Simulation summary

compound & space group & functional & remark & magnetization M [μB/atom] \\
\hline
Cs2SrGeO4 & P21/m & DFT-r2SCAN & - & 0.00 \\
BaHf2Sn4 & I4/mmm & DFT-r2SCAN & - & 0.00 \\
Lu3S2Se2 & Cmmm & r2SCAN+rVV10 & - & 0.00 \\
Be2C5Ti4 & R-3m & DFT-r2SCAN & - & 0.00 \\
Be5Co & F-43m & DFT-r2SCAN & the magnetic order is undecided & 0.02 \\
ScGaO3 & R-3 & r2SCANh & - & 0.00 \\
AgLiPb & P63/mmc & DFT-r2SCAN & - & 0.00 \\
In4MgN5 & I-4 & r2SCAN+rVV10 & - & 0.00 \\
AsClGaH & P3m1 & r2SCAN+rVV10 & - & 0.00 \\
BeMg3Te4 & P-43m & r2SCAN+rVV10 & - & 0.00 \\
Na7Ca2Pd & Cmcm & DFT-r2SCAN & - & 0.00 \\
YSb3Se6 & P21/c & DFT-r2SCAN & - & 0.00 \\